Simulation summary

α-cristobalite SiO$_2$(101) surface with 4.9 single silanol groups per nm², band of the bend of OH bonded to Si (mixed with the Si-O stretch of OH bonded to Si; one mode per cell) at the reacting site before the step O-HfBr3* + H2S → O-HfBr2(SH)* + HBr (earlier: HfBr4 binds at O-H and loses Br as HBr), 1.6 nm² supercell by r²SCAN+rVV10 -> share of the assigned vibration in the band 67 %